{"formula": "Li2Ca3N6", "sg": "P63/mcm", "xc": "DFT (r2SCAN)", "modulus of rigidity [GPa]": 43, "Young's modulus (Y) [GPa]": 108}